| compound | space group | case | method | remark | result |
|---|---|---|---|---|---|
| BaInSnH | P3m1 | - | PBE0+SOC | - | volume 26.6 Å³/atom |
| ordered Cs0.4K0.6Cl0.2I0.8 | Immm | - | DFT-r2SCAN | - | hole mass (harmonic mean over directions) 1.849 m_e; highest zone-centre vibration of the computed cell 138.6 cm⁻¹ |
| W3Rh2Pt | P4/mmm | - | DFT-r2SCAN | - | density 17.77 g/cm³; mean distance to the nearest neighbour 2.729 Å; lattice constant a 2.729 Å; lattice constant c 11.96 Å; mean distance from the W site to its 12 nearest neighbours 2.759 Å |
| RbAuH2 | R-3m | - | PET-MAD-S 1.6 (machine-learned potential) | doubtful: it relaxed to a cell whose proportions differ from the given one's by over 8%; without LO-TO splitting | highest zone-center phonon 1993 cm-1 |
| In2TiCl6 | C2/m | - | DFT (LDA) | doubtful | hole mass (harmonic mean over directions) 0.723 m_e |
| AlGa5N6 | R3 | - | DFT-HSE06 | - | theoretical smallest direct gap 3.589 eV |
| CaSnAs2O8 | C2/m | - | MACE-MPA-0 (machine-learned potential) | - | lowest optical phonon at the zone centre (negative if imaginary) 69.46 cm⁻¹ |
| K2PdClBr3 | Amm2 | - | DFT-HSE06 | - | theoretical band gap 2.60 eV |
| Li2RaSnSe4 | I-42m | - | DFT-PBEsol | - | hole mass (harmonic mean over directions) 0.727 m_e; shear modulus (Hill average) 16.15 GPa; Young's modulus (Hill average) 41.79 GPa; elastic constant C11 59.45 GPa; elastic constant C12 29.14 GPa; elastic constant C13 22.73 GPa |
| Mn2N | P63/mmc | - | DFT-r2SCAN | without LO-TO splitting | highest zone-center phonon 580 cm-1 |
| La2NiZn | Amm2 | at 4.5 GPa | DFT-r2SCAN | - | density of states within about 0.2 eV of the Fermi level 0.948 states/eV per atom; mean Fermi velocity 2.629 10⁵ m/s |
| ScPd2Ga | P4/mmm | - | DFT-PBEsol | - | elastic Debye temperature 272.7 K |